- hcp Ru(0001)/12.3 F atoms per nm²/hcp Ru(0001) junction, sequence from the lowest layer up, close-packed atomic rows parallel to each other: r2SCAN + Landauer transport (remark: this method missed its lab check on sharp joins of pure metals; an idealized interface) specific resistance 3.35 fΩ m², mean electron reflection probability 85.0 %, Landauer conductance per area 0.2541 ×10¹⁵ S/m²